Simulation summary

* CH3N(CH2)CH3* → CH3N(CH)CH3* + H* on Ru(0001): rev-vdW-DF2 C-H separation at the saddle point for the dissociating bond 1.61 Å, magnitude of the imaginary frequency at the transition state in the rigid-slab approximation 840 cm⁻¹, net Bader charge of the adsorbate at the transition state -0.28 e, ΔZPE‡ (forward) -0.12 eV